First-principles data

CaP3 (space group C2/m) / HSE06 / volume per atom: 20 Å^3/atom
Zr₂AuB₂ (space group Cmmm) / r²SCAN / volume per atom: 14 Å^3/atom